Compound	Symmetry	System	Theory	Remark	Result
Ba2NbN3	C2/c	(001) face, 19.7 Å film	r2SCAN+D3(BJ)	-	ionization potential 3.66 eV
Mo2O2I7Cl	P1	-	r2SCAN+rVV10	-	density of states within about 0.4 eV of the Fermi level 0.457 states/eV per atom
KSrRhH6	F-43m	(110) face, 8.1 Å film	DFT-HSE06	-	ionization potential 5.87 eV
Ca4Ir4SO13	P1	close pair	DFT-HSE06	doubtful: it includes the strain energy of another functional's geometry	interaction energy of the pair (negative for attraction) -0.512 eV
TiNbCAs	P-6m2	Sb_{As} (next to 6 Ti), 1 in 8	DFT-PBEsol	-	density of states within about 0.4 eV of the Fermi level 0.372 states/eV per atom
YCu2Si2	I4/mmm	(100) face, 7.9 Å film	DFT-HSE06	-	work function 4.17 eV
Ba2CuNi3P8	P-4m2	-	SOGGA	-	density of states within about 0.4 eV of the Fermi level 0.314 states/eV per atom; energy of mixing from BaNi2P4 and BaCu2P4 in the I4/mmm structure -4.576 meV/atom
La4AsTe3	R-3m	neutral V_{Te} (site 1 of 2), 32-atom cell, from the pure elements	DFT-r2SCAN	-	formation energy 4.43 eV
MgAuIn	F-43m	Cd_{In}, 1 in 16	DFT-PBEsol	doubtful	substitution energy 0.26 eV
Ga5As2Sb3	I-4m2	(100) face, 6.3 Å film	DFT-PBEsol	doubtful	work function 4.68 eV
InAl7As7Sb	Cm	Sn_{As} (site 1 of 7), 1 in 21	DFT-r2SCAN	-	substitution energy 2.61 eV
Rh2Al3	P-3m1	-	vdW-DF3-opt1	-	calculated band gap 0.00 eV